DFT results

crystal; space group; system; functional; minimum static SCPH frequency in the superlattice at 1000 K with a PBEsol-corrected potential [cm^-1]; lowest static phonon frequency among modes that double the unit cell at 1000 K from SCPH using a potential corrected to PBEsol [cm^-1]; static frequency of the lowest zone-centre optic mode at 1000 K from SCPH using a potential corrected to PBEsol [cm^-1]; lowest static ω_opt(Γ) if that mode is polar (SCPH, 1000 K, PBEsol-corrected potential) [cm^-1]; anharmonicity score σ^A at T = 1000 K from SCPH using an ML potential corrected to PBEsol; lattice vibrational contribution to the free energy at 1000 K within SCPH on a PBEsol-corrected potential [meV atom⁻¹]
Ra2ZrTiO6; Amm2; temperature: 1000; self-consistent phonons (a learned potential corrected by PBEsol, on DFT's structure as the potential relaxed it when warm); 47; 54; 72; 72; 0.37; -273.5